DFT results

ordered Cd₀.₇₅Zn₀.₂₅Se₀.₅Te₀.₅ (P3m1, No. 156); Stillinger-Weber (force field); bulk modulus: 49 GPa
ordered AlP₀.₅As₀.₅ (P3m1, No. 156); GGA-PBE; bulk modulus: 75 GPa
AuAgAl4 (Cccm); PET-OMat-S (machine-learned potential); bulk modulus: 87 GPa
ordered W₀.₅Mo₀.₅N (P6₃/mmc, No. 194); GGA-PBEsol; bulk modulus: 398 GPa
B1 aluminium nitride; DFT-LDA; bulk modulus: 267 GPa; vs observed: bulk modulus = 221 GPa (rocksalt)
Ga3P2As (Imm2), on the lattice of In3P2As; r²SCAN; bulk modulus: 21 GPa
cubic CsPbCl3 (Pm-3m); MACE-MPA-0 (machine-learned potential); bulk modulus: 21 GPa; vs observed: bulk modulus = 20.5 GPa (cubic perovskite, single crystal, 323 K, adiabatic, Hill average from single-crystal elastic constants, ultrasonic pulse)
AuCd (Pm3̄m, No. 221), using the AuZn cell parameters; rVV10; bulk modulus: 227 GPa